DFT results

| Formula | Space group | System | Functional | Remark | Result |
|---|---|---|---|---|---|
| α-quartz silicon dioxide | P3$_2$21, trigonal | substitutional boron impurity at the silicon site neighboring a substitutional fluorine impurity at the oxygen site, charge 0, C1 symmetry, local vibrational mode: the 2nd highest of 5 | r2SCAN meta-GGA | its lab check passed, but had no case like this | change in harmonic wavenumber when the defect's boron-11 atom is replaced by boron-10 36.2 cm⁻¹ |
| monoclinic hafnia | - | substitutional sulfur impurity at the oxygen site neighboring a substitutional strontium impurity at the hafnium site, charge +4, at a 3-fold site of O, C1 symmetry, local vibrational mode: the 3rd highest of 3, mainly a stretch of O-S | r2SCAN meta-GGA | its lab check passed, but had no case like this; may lie within the host's longitudinal optical band | vibrational isotope shift Δν in the harmonic approximation with the defect's S changed from ³²S to ³⁴S -8.7 cm⁻¹; Δω$_{harm}$ (¹⁶O → ¹⁸O at an O site 1.56 Å from the defect S) -26.0 cm⁻¹ |
| molybdenite (molybdenum disulphide) | P6$_3$/mmc, hexagonal | substitutional nitrogen impurity at the sulfur site neighboring a substitutional niobium impurity at the molybdenum site, 2H polytype, at the measured lattice, charge 0, Cs symmetry, local vibrational mode: the 3rd highest of 4 | r2SCAN meta-GGA | - | isotopic shift in harmonic frequency on replacing the defect's ¹⁴N with ¹⁵N -17.1 cm⁻¹ |
| wurtzite GaN | P63mc | B on Ga's site next to Zn on Ga's site, charge -1, C1 symmetry, local vibrational mode: the 2nd highest of 8 | r2SCAN meta-GGA | may lie within the host's longitudinal optical band | change in harmonic wavenumber when the defect's boron-11 atom is replaced by boron-10 11.8 cm⁻¹ |
| germanium | - | carbon interstitial defect, at the measured lattice, charge +1, C2v symmetry, local vibrational mode: the highest of 2, mainly a stretch of Ge-C | r2SCAN meta-GGA | - | ¹²C→¹³C isotope shift of the harmonic frequency for the defect's C atom -26.5 cm⁻¹ |
| silicon | - | substitutional gold dopant neighboring a substitutional carbon dopant, charge -1, C3v symmetry, local vibrational mode: the only one, 2-fold degenerate | r2SCAN meta-GGA | - | ¹²C→¹³C isotope shift of the harmonic frequency for the defect's C atom -21.2 cm⁻¹ |
| β-gallium(III) oxide | - | substitutional carbon impurity at the oxygen site neighboring a substitutional carbon impurity at the oxygen site, charge -2, at a 3-fold site of O, Ci but nearly C2h symmetry, local vibrational mode: the 2nd highest of 3, shared by the defect's C and C | r2SCAN meta-GGA | its lab check passed, but had no case like this; may lie within the host's longitudinal optical band | Δω$_{harm}$ (¹²C→¹³C at both defect C atoms) -31.0 cm⁻¹ |
| β-Si3N4 | P63/m | N on Si's site, charge -3, C1 symmetry, local vibrational mode: the only one found about its light atoms, in a phonon gap | r2SCAN meta-GGA | its lab check passed, but had no case like this; further local modes may be missing; may lie within the host's longitudinal optical band | isotopic shift in harmonic frequency on replacing the defect's ¹⁴N with ¹⁵N -5.8 cm⁻¹ |
| 4H-silicon carbide | P6$_3$mc, hexagonal | substitutional titanium impurity at the silicon site neighboring the carbon self-interstitial, 4H polytype, charge -2, Cs symmetry, local vibrational mode: the highest of 2, mainly a stretch of C-C | r2SCAN meta-GGA | - | ¹²C→¹³C isotope shift of the harmonic frequency for the defect's C atom -23.3 cm⁻¹; ¹²C→¹³C isotope shift of the harmonic frequency for one C atom 1.46 Å from the defect's C -24.2 cm⁻¹ |
| α-aluminum oxide | - | substitutional carbon impurity at the aluminum site neighboring a hydrogen interstitial defect, charge 0, C3 symmetry, local vibrational mode: the highest of 4, mainly a stretch of C-H | r2SCAN meta-GGA | - | harmonic frequency shift on replacing the defect's hydrogen with deuterium -978.4 cm⁻¹; harmonic isotopic frequency ratio ω_H/ω$_D$ (D substituted for the H atom of the defect) 1.364; ¹²C→¹³C isotope shift of the harmonic frequency for the defect's C atom -10.0 cm⁻¹ |
| InGaZnO4 | P2/m | vacancy of O next to interstitial H, Ga and Zn ordered in rows, charge +1, Cs symmetry, local vibrational mode: the highest of 3, mainly a stretch of Ga-H | r2SCAN meta-GGA | - | harmonic frequency shift on replacing the defect's hydrogen with deuterium -326.0 cm⁻¹; harmonic isotopic frequency ratio ω_H/ω$_D$ (D substituted for the H atom of the defect) 1.385 |
| zinc-blende SiGe | F-43m | interstitial Si, an ordered alloy, charge 0, C1 symmetry, local vibrational mode: the 3rd highest of 4, in a phonon gap | r2SCAN meta-GGA | its lab check passed, but had no case like this | ²⁸Si→³⁰Si isotope shift of the harmonic frequency for the defect's Si atom -2.5 cm⁻¹; isotope shift of the harmonic wavenumber (³⁰Si in place of ²⁸Si at a Si 2.50 Å from the defect's Si) -3.9 cm-1 |
| magnesia | - | substitutional nitrogen impurity at the oxygen site neighboring a substitutional sodium impurity at the magnesium site, charge +3, C1 symmetry, local vibrational mode: the 3rd highest of 3, mainly a stretch of Mg-N | r2SCAN meta-GGA | its lab check passed, but had no case like this; may lie within the host's longitudinal optical band | isotopic shift in harmonic frequency on replacing the defect's ¹⁴N with ¹⁵N -4.3 cm⁻¹ |
| gallium(III) arsenide | - | hydrogen interstitial defect, charge -1, C3v symmetry, local vibrational mode: the 2nd highest of 2, a bend or wag of H across its bond to Ga, 2-fold degenerate | r2SCAN meta-GGA | - | harmonic frequency shift on replacing the defect's hydrogen with deuterium -218.4 cm⁻¹; harmonic isotopic frequency ratio ω_H/ω$_D$ (D substituted for the H atom of the defect) 1.406 |
| argutite (germania) | - | substitutional silicon impurity at the germanium site neighboring a germanium vacancy, charge -4, C1 but nearly Cs symmetry, local vibrational mode: the only one, mostly of atoms other than the defect's Si | r2SCAN meta-GGA | its lab check passed, but had no case like this | ²⁸Si→³⁰Si isotope shift of the harmonic frequency for the defect's Si atom -2.8 cm⁻¹; Δω$_{harm}$ (¹⁶O → ¹⁸O at an O site 1.66 Å from the defect Si) -34.9 cm⁻¹ |
| cubic indium(III) oxide | - | substitutional nitrogen impurity at the oxygen site neighboring an indium vacancy, charge +4, C1 symmetry, local vibrational mode: the 5th highest of 6 found about its light atoms, mostly of atoms other than the defect's N | r2SCAN meta-GGA | its lab check passed, but had no case like this; further local modes may be missing | isotopic shift in harmonic frequency on replacing the defect's ¹⁴N with ¹⁵N -2.7 cm⁻¹; Δω$_{harm}$ (¹⁶O → ¹⁸O at an O site 1.30 Å from the defect N) -20.0 cm⁻¹ |